DFT results

[r²SCAN+D4] La2Cu2Ga in P4/mbm, (101) surface, 3.5 Å film: surface formation energy = 1.14 J m-2
[MACE-MPA-0 (machine-learned potential)] ZrFe₄P₂ in P4₂/mnm, no. 136, neutral Fe-on-Zr antisite defect (FeZr), 28-site supercell, all Δμ = 0 relative to the elemental phases: defect formation enthalpy ΔHf = 3.67 eV
[PBEsol] ordered Ba₀.₈Sr₀.₂Au in P4/mmm, no. 123: N(E) within ~0.4 eV of EF = 0.690 states/eV per atom
[PBEsol+DMFT] Sr₃MnN₃ in Cmcm, no. 63, substitutional Pt impurity at the Mn site (PtMn), substituted fraction x = 1/4: largest screened d-shell local moment in the paramagnetic phase = 1.934 Bohr magnetons, maximum instantaneous local moment of a d shell = 2.389 Bohr magnetons
[LDA] CuGa₂PSeS in C222₁, no. 20 (remark: doubtful: it includes the strain energy of another functional's geometry): ΔH_mix relative to CuGa₂PSe₂ (I4̄m2) and CuGa₂PS₂ (I4̄m2) = -0.489 meV/atom
[r²SCAN] AgRhGeS₄ in Imma, no. 74, substitutional Sb impurity at the S site (SbS) (next to 1 Ag, 1 Ge and 2 Rh), substituted fraction x = 1/16: unit-cell edge length a = 7.251 Å, b-axis length = 7.363 Å, unit cell dimension c = 10.14 Å, avg. dopant–NN distance (4 neighbors) = 2.610 Å, change in average atomic volume = 2.725 %
[HSE06] YScAs(100) surface in P4/nmm, no. 129, thickness t = 4.1 Å: calculated E_gap = 0.00 eV
[r²SCAN-L] Ta₃MnRu₂(110) surface in P4/mmm, no. 123, thickness t = 8.6 Å: calculated E_gap = 0.00 eV